1. Au3Ag in P63/mmc, (0001) surface, 4.8 Å film: DFT-PBEsol (remark: doubtful) density of states within about 0.2 eV of the Fermi level 0.204 states/eV per atom